{"formula": "PtNiGeSi(010) surface", "sg": "Pmn21", "case": "d_slab = 10.8 Å", "xc": "GGA-PBEsol", "mean nearest-neighbour distance [Å]": 2.370, "z_max − z_min of the slab's atomic positions [Å]": 9.968, "separation of the closest pair of atoms [Å]": 2.338}
{"formula": "HfZrSn2S8", "sg": "Pm", "case": "nanosheet, 2-layer-thick film", "xc": "r2SCAN+D3(BJ)", "mean nearest-neighbour distance [Å]": 2.539, "distance between the outermost atomic planes [Å]": 8.968, "mean interlayer d-spacing [Å]": 5.952}
{"formula": "RuCuAl4(100) surface", "sg": "P4/nmm", "case": "d_slab = 4.1 Å", "xc": "GGA-PBE", "mean nearest-neighbour distance [Å]": 2.440, "z_max − z_min of the slab's atomic positions [Å]": 2.183, "separation of the closest pair of atoms [Å]": 2.393}
{"formula": "fcc palladium(001) surface", "case": "d_slab = 13.8 Å", "xc": "GGA-PBE", "mean nearest-neighbour distance [Å]": 2.775, "z_max − z_min of the slab's atomic positions [Å]": 11.76, "separation of the closest pair of atoms [Å]": 2.767}
{"formula": "TaNbO5(100) surface", "sg": "Pmn21", "case": "d_slab = 3.9 Å", "xc": "GGA-PBE", "mean nearest-neighbour distance [Å]": 1.856, "z_max − z_min of the slab's atomic positions [Å]": 2.234, "separation of the closest pair of atoms [Å]": 1.827}
{"formula": "Ge2Sb2Te5 (GST)", "sg": "Cm", "case": "(010)-oriented surface, d_slab = 6.1 Å", "xc": "GGA-PBE", "mean nearest-neighbour distance [Å]": 2.769, "z_max − z_min of the slab's atomic positions [Å]": 3.601, "separation of the closest pair of atoms [Å]": 2.716}
{"formula": "bismuthinite (bismuth(III) sulfide)", "case": "nanosheet, thickness 1 layer", "xc": "PBE+D3(BJ)", "mean nearest-neighbour distance [Å]": 2.656, "distance between the outermost atomic planes [Å]": 6.343, "lattice parameter along the a axis [Å]": 4.014, "unit cell dimension b [Å]": 8.962}
{"formula": "β-Sn-type indium antimonide(100) surface", "case": "d_slab = 17.4 Å", "xc": "GGA-PBEsol", "mean nearest-neighbour distance [Å]": 2.969, "z_max − z_min of the slab's atomic positions [Å]": 14.81, "separation of the closest pair of atoms [Å]": 2.959}
{"formula": "rutile VO2", "sg": "P42/mnm", "case": "(001) surface, 5.6 Å film", "xc": "GGA-PBEsol", "mean nearest-neighbour distance [Å]": 1.775, "z_max − z_min of the slab's atomic positions [Å]": 4.412, "separation of the closest pair of atoms [Å]": 1.741}
{"formula": "SrSi2 (strontium disilicide)", "sg": "P4332", "case": "(001)-oriented surface, d_slab = 4.9 Å", "xc": "r²SCAN", "mean nearest-neighbour distance [Å]": 2.609, "z_max − z_min of the slab's atomic positions [Å]": 3.500, "separation of the closest pair of atoms [Å]": 2.322}
{"formula": "SnGeBi4Te8", "sg": "Cm", "case": "nanosheet, 2-layer-thick film", "xc": "PBE+D3(BJ)", "mean nearest-neighbour distance [Å]": 3.022, "distance between the outermost atomic planes [Å]": 25.20, "mean interlayer d-spacing [Å]": 13.90}
{"formula": "HfZrSe2Te2", "sg": "Pm", "case": "sheet, 1 layer", "xc": "PBE+D3(BJ)", "mean nearest-neighbour distance [Å]": 2.737, "distance between the outermost atomic planes [Å]": 3.393, "lattice parameter along the a axis [Å]": 3.821, "unit cell dimension b [Å]": 6.608}
{"formula": "In4AlP5(11-20) surface", "sg": "R3m", "case": "d_slab = 8.2 Å", "xc": "GGA-PBEsol", "mean nearest-neighbour distance [Å]": 2.468, "z_max − z_min of the slab's atomic positions [Å]": 6.790, "separation of the closest pair of atoms [Å]": 2.327}
{"formula": "CdAs2O6 (cadmium metaarsenate)", "sg": "P-31m", "case": "(11-20)-oriented surface, d_slab = 4.9 Å", "xc": "GGA-PBEsol", "mean nearest-neighbour distance [Å]": 1.799, "z_max − z_min of the slab's atomic positions [Å]": 4.267, "separation of the closest pair of atoms [Å]": 1.683}
{"formula": "sudburyite (palladium antimonide)", "case": "(11-20)-oriented surface, d_slab = 8.2 Å", "xc": "GGA-PBEsol", "mean nearest-neighbour distance [Å]": 2.655, "z_max − z_min of the slab's atomic positions [Å]": 6.142, "separation of the closest pair of atoms [Å]": 2.609}
{"formula": "MnCo3", "sg": "P4/mmm", "case": "(110) surface, 7.9 Å film", "xc": "GGA-PBEsol", "mean nearest-neighbour distance [Å]": 2.368, "z_max − z_min of the slab's atomic positions [Å]": 6.194, "separation of the closest pair of atoms [Å]": 2.330}
{"formula": "Pt2GeSi(100) surface", "sg": "Pmn21", "case": "d_slab = 5.5 Å", "xc": "GGA-PBEsol", "mean nearest-neighbour distance [Å]": 2.406, "z_max − z_min of the slab's atomic positions [Å]": 3.830, "separation of the closest pair of atoms [Å]": 2.364}
{"formula": "GeSb2Se2Te2", "sg": "R-3m", "case": "(10-11) surface, 3.5 Å film", "xc": "r²SCAN", "mean nearest-neighbour distance [Å]": 2.765, "z_max − z_min of the slab's atomic positions [Å]": 3.664, "separation of the closest pair of atoms [Å]": 2.702}
{"formula": "TiNbC2", "sg": "R-3m", "case": "(11-20) surface, 9.3 Å film", "xc": "r²SCAN", "mean nearest-neighbour distance [Å]": 2.118, "z_max − z_min of the slab's atomic positions [Å]": 7.743, "separation of the closest pair of atoms [Å]": 2.036}
{"formula": "NbRuCoAl", "sg": "P4mm", "case": "(110) surface, 8.7 Å film", "xc": "GGA-PBEsol", "mean nearest-neighbour distance [Å]": 2.506, "z_max − z_min of the slab's atomic positions [Å]": 6.671, "separation of the closest pair of atoms [Å]": 2.388}
{"formula": "HfTiGe2Si2(100) surface", "sg": "C2", "case": "d_slab = 6.6 Å", "xc": "GGA-PBE", "mean nearest-neighbour distance [Å]": 2.603, "z_max − z_min of the slab's atomic positions [Å]": 4.751, "separation of the closest pair of atoms [Å]": 2.528}
{"formula": "CaMgSi (calcium magnesium silicide)", "case": "(010)-cut slab, thickness ≈ 9 Å, Li substituted for the outermost Mg", "xc": "GGA-PBEsol", "mean nearest-neighbour distance [Å]": 2.779, "distance between the outermost atomic planes [Å]": 7.489, "distance from a substituent to the closest unsubstituted atom of the slab [Å]": 2.753}
{"formula": "CdAg(11-20) surface", "sg": "P-6m2", "case": "d_slab = 7.5 Å", "xc": "GGA-PBEsol", "mean nearest-neighbour distance [Å]": 2.833, "z_max − z_min of the slab's atomic positions [Å]": 6.099, "separation of the closest pair of atoms [Å]": 2.807}
{"formula": "Fe3Co2Ni", "sg": "P4/mmm", "case": "(110) surface, 6.0 Å film", "xc": "GGA-PBEsol", "mean nearest-neighbour distance [Å]": 2.382, "z_max − z_min of the slab's atomic positions [Å]": 4.133, "separation of the closest pair of atoms [Å]": 2.327}